Simulation summary

| Formula | Symmetry | Theory | Remark | Result |
|---|---|---|---|---|
| LiZnCl3 | Cmc21 | r2SCAN+rVV10 | - | density 2.79 g/cm³; energy above competing phases 8 meV/atom; cohesive energy 3.15 eV/atom |
| Au2NaCs | Pnma, No. 62 | r2SCAN | - | shear modulus 10 GPa; Young's modulus 25 GPa |
| Bi8Ge7NbTe20 | Cm, No. 8 | r2SCAN+rVV10 | - | density 7.13 g/cm³; energy above competing phases 81 meV/atom; cohesive energy 3.09 eV/atom |
| Ca2Ge2As3P | C2 | HSE06 | - | computed least direct gap 1.70 eV; computed band gap with spin-orbit coupling 1.18 eV; density 3.98 g/cm³; energy above competing phases 108 meV/atom |
| HoSeBr | Pmmn, No. 59 | r2SCAN+D4 | 4f moments left out | net magnetic moment 0.0 μB per atom |
| AlFe4Ge | C2/m, No. 12 | r2SCAN | - | density 7.20 g/cm³; energy above competing phases 39 meV/atom; cohesive energy 4.46 eV/atom; states at Fermi level 0.42 per eV per atom |
| BeZn3Te4 | I-42m, No. 121 | r2SCAN | - | formation energy -0.5 eV per atom |
| In2Mg2Ba | I4/mmm, No. 139 | r2SCAN | - | formation energy -0.4 eV per atom |